First-principles data

Formula & Space group & Theory & Remark & Result \\
\hline
BaBiF₅ & #15 & r²SCAN & - & elastic constant C11 122 GPa; elastic constant C12 44.9 GPa; elastic constant C13 59.2 GPa; elastic constant C22 118 GPa; elastic constant C23 52.6 GPa; elastic constant C33 91.5 GPa \\
C₉H₁₆N₃O₂P & #4 & r2SCAN+rVV10 & - & elastic constant C46 -0.1 GPa \\
In₃Se₂Te₂ & #12 & r2SCAN+rVV10 & - & elastic constant C11 80.6 GPa; elastic constant C12 27.4 GPa; elastic constant C13 29.4 GPa; elastic constant C22 92.1 GPa; elastic constant C23 24.3 GPa; elastic constant C33 78.4 GPa \\
SrMg3Ag & P21/m & r²SCAN & elastically unstable & elastic constant C46 -5.4 GPa \\